Computed values

Calculations on LuBiO2 [R-3m, rhombohedral] with the bands' velocities (r²SCAN, with PBEsol's spin-orbit correction) yield a plasma energy in r2SCAN, with any correction for spin-orbit coupling of 5.12 eV.
Calculations on CsAu2Zn [R-3m, rhombohedral] (spin-orbit: if heavy) with the bands' velocities (r²SCAN, with PBEsol's spin-orbit correction) yield a plasma energy in r2SCAN, with any correction for spin-orbit coupling of 4.56 eV.
With the bands' velocities (r²SCAN, with PBEsol's spin-orbit correction), we obtain for YSnGe [Cmcm, orthorhombic] (spin-orbit: if heavy) a plasma energy in r2SCAN, with any correction for spin-orbit coupling of 5.18 eV.
With the bands' velocities (r²SCAN, with PBEsol's spin-orbit correction), we obtain for Na2LuIn3Te6 [P-3m1, trigonal] (spin-orbit: if heavy) a plasma energy in r2SCAN, with any correction for spin-orbit coupling of 2.69 eV.
With the bands' velocities (r²SCAN, with PBEsol's spin-orbit correction), we obtain for Na2ScIn3Te6 [P-3m1, trigonal] (spin-orbit: if heavy) a plasma energy in r2SCAN, with any correction for spin-orbit coupling of 2.67 eV.
With the bands' velocities (r²SCAN, with PBEsol's spin-orbit correction), we obtain for Pt2Se3 [R-3m] a plasma energy in r2SCAN, with any correction for spin-orbit coupling of 2.39 eV.
Calculations on Ta5As4 [I4/m, tetragonal] with the bands' velocities (r²SCAN, with PBEsol's spin-orbit correction) yield a plasma energy in r2SCAN, with any correction for spin-orbit coupling of 2.32 eV.
Calculations on mitrofanovite Pt3Te4 (spin-orbit: if heavy) with the bands' velocities (r²SCAN, with PBEsol's spin-orbit correction) yield a plasma energy in r2SCAN, with any correction for spin-orbit coupling of 3.78 eV.
With the bands' velocities (r²SCAN, with PBEsol's spin-orbit correction), we obtain for Ta2W2Mo2C3N3 [Imm2] (spin-orbit: if heavy) a plasma energy in r2SCAN, with any correction for spin-orbit coupling of 2.84 eV.
Calculations on ScHf2ZrC4 [R-3m, rhombohedral] (spin-orbit: if heavy) with the bands' velocities (r²SCAN, with PBEsol's spin-orbit correction) yield a plasma energy in r2SCAN, with any correction for spin-orbit coupling of 4.39 eV.
Calculations on Hf2BeB3 [Pmm2, orthorhombic] with the bands' velocities (r²SCAN, with PBEsol's spin-orbit correction) yield a plasma energy in r2SCAN, with any correction for spin-orbit coupling of 5.35 eV.
With the bands' velocities (r²SCAN, with PBEsol's spin-orbit correction), we obtain for Lu2HfN3 [P-3m1, trigonal] (spin-orbit: if heavy) a plasma energy in r2SCAN, with any correction for spin-orbit coupling of 5.20 eV.
Calculations on HfTe4 [P4/mcc, tetragonal] with the bands' velocities (r²SCAN, with PBEsol's spin-orbit correction) yield a plasma energy in r2SCAN, with any correction for spin-orbit coupling of 1.61 eV.
With the bands' velocities (r²SCAN, with PBEsol's spin-orbit correction), we obtain for HfBeB [P-6m2, hexagonal] (spin-orbit: if heavy) a plasma energy in r2SCAN, with any correction for spin-orbit coupling of 6.01 eV.
Calculations on Ta2NbRe2 [I4/mmm] (spin-orbit: if heavy) with the bands' velocities (r²SCAN, with PBEsol's spin-orbit correction) yield a plasma energy in r2SCAN, with any correction for spin-orbit coupling of 4.87 eV.
Calculations on HfNbC2 [R-3m, rhombohedral] (spin-orbit: if heavy) with the bands' velocities (r²SCAN, with PBEsol's spin-orbit correction) yield a plasma energy in r2SCAN, with any correction for spin-orbit coupling of 5.83 eV.
Calculations on TaMo2 [P4/mmm] with the bands' velocities (r²SCAN, with PBEsol's spin-orbit correction) yield a plasma energy in r2SCAN, with any correction for spin-orbit coupling of 6.74 eV.
With the bands' velocities (r²SCAN, with PBEsol's spin-orbit correction), we obtain for Y2Bi2Te [P4/nmm, tetragonal] (spin-orbit: if heavy) a plasma energy in r2SCAN, with any correction for spin-orbit coupling of 3.35 eV.
With the bands' velocities (r²SCAN, with PBEsol's spin-orbit correction), we obtain for TaSiAs [P4/nmm] (spin-orbit: if heavy) a plasma energy in r2SCAN, with any correction for spin-orbit coupling of 2.22 eV.
With the bands' velocities (r²SCAN, with PBEsol's spin-orbit correction), we obtain for HfTi4InGaC3 [R3m, rhombohedral] (spin-orbit: if heavy) a plasma energy in r2SCAN, with any correction for spin-orbit coupling of 3.42 eV.
Calculations on TaMo [Imma] (spin-orbit: if heavy) with the bands' velocities (r²SCAN, with PBEsol's spin-orbit correction) yield a plasma energy in r2SCAN, with any correction for spin-orbit coupling of 6.29 eV.
With the bands' velocities (r²SCAN, with PBEsol's spin-orbit correction), we obtain for Hf2AsSe2 [R-3m, rhombohedral] (spin-orbit: if heavy) a plasma energy in r2SCAN, with any correction for spin-orbit coupling of 3.60 eV.
Calculations on Mo4P3Te2 [R-3m, rhombohedral] with the bands' velocities (r²SCAN, with PBEsol's spin-orbit correction) yield a plasma energy in r2SCAN, with any correction for spin-orbit coupling of 3.00 eV.
With the bands' velocities (r²SCAN, with PBEsol's spin-orbit correction), we obtain for Pt3TeSe2 [P-3m1] (spin-orbit: if heavy) a plasma energy in r2SCAN, with any correction for spin-orbit coupling of 4.77 eV.
Calculations on ScHf2N3 [P-3m1, trigonal] (spin-orbit: if heavy) with the bands' velocities (r²SCAN, with PBEsol's spin-orbit correction) yield a plasma energy in r2SCAN, with any correction for spin-orbit coupling of 7.07 eV.
Calculations on Ni2PdSn4 [R-3m, rhombohedral] (spin-orbit: if heavy) with the bands' velocities (r²SCAN, with PBEsol's spin-orbit correction) yield a plasma energy in r2SCAN, with any correction for spin-orbit coupling of 6.16 eV.
With the bands' velocities (r²SCAN, with PBEsol's spin-orbit correction), we obtain for PbSc3Te6 [R-3, rhombohedral] (spin-orbit: if heavy) a plasma energy in r2SCAN, with any correction for spin-orbit coupling of 1.97 eV.
With the bands' velocities (r²SCAN, with PBEsol's spin-orbit correction), we obtain for ordered Hf0.5Zr0.5Ru [Fm-3m, cubic] (spin-orbit: if heavy) a plasma energy in r2SCAN, with any correction for spin-orbit coupling of 4.09 eV.
With the bands' velocities (r²SCAN, with PBEsol's spin-orbit correction), we obtain for CsIr2As2 [I4/mmm, tetragonal] (spin-orbit: if heavy) a plasma energy in r2SCAN, with any correction for spin-orbit coupling of 3.23 eV.
Calculations on Ta5Mo4B2 [Cmmm, orthorhombic] (spin-orbit: if heavy) with the bands' velocities (r²SCAN, with PBEsol's spin-orbit correction) yield a plasma energy in r2SCAN, with any correction for spin-orbit coupling of 5.35 eV.
Calculations on moncheite (platinum ditelluride) (spin-orbit: if heavy) with the bands' velocities (r²SCAN, with PBEsol's spin-orbit correction) yield a plasma energy in r2SCAN, with any correction for spin-orbit coupling of 3.39 eV.
Calculations on CsY4BiTe4 [R3m, rhombohedral] (spin-orbit: if heavy) with the bands' velocities (r²SCAN, with PBEsol's spin-orbit correction) yield a plasma energy in r2SCAN, with any correction for spin-orbit coupling of 2.89 eV.